A15 AuTa3 (+0.5% uniaxial strain along [001]) was studied in MACE-MPA-0 (machine-learned potential), where its lowest zone-center optical phonon frequency (negative if imaginary) equals 52.57 1/cm.

orthorhombic selenium(IV) oxide (Ama2) was studied in hybrid DFT (HSE06), where its theoretical band gap equals 5.01 eV.

Within DFT (r2SCAN), triclinic HgMn3Te4 (P1) (+1.5% uniaxial strain along [010]) is found to have a maximum first-shell Hg–neighbour separation r_max of 2.850 Å and a ⟨ε⊥⟩ of -0.478 %.

Experiment gives CdF2 (Fm-3m) a bulk modulus of 105.4 GPa (fluorite, 295 K, adiabatic, ultrasonic pulse). fluorite cadmium(II) fluoride was studied in DFT (PBEsol), where its K0 equals 110 GPa.

Al4AsSb3 (P-4m2) (-1% uniaxial strain along [100]) was studied in DFT (PBEsol), where its ΔE vs. the undeformed cell equals 0.739 meV atom⁻¹ and its uniaxial tensile stress (negative in compression) equals -0.841 GPa.

Within DFT (LDA), orthorhombic GePtSi (Pmn21) is found to have an E_form of -0.44 eV atom⁻¹.

cubic AlO3Sr (Pm-3m) (+1.5% shear strain between [110] and [001]) was studied in hybrid DFT (HSE06), where its theoretical band gap equals 0.00 eV.

Within DFT (PBEsol), monoclinic RuTa5 (C2/m) (+3% uniaxial strain along [010]) is found to have a density of electronic states g(E) within roughly 0.2 eV on either side of the Fermi level of 0.665 states/eV per atom, a ΔE vs. the undeformed cell of 10.54 meV atom⁻¹ and a uniaxial tensile stress (negative in compression) of 6.612 GPa.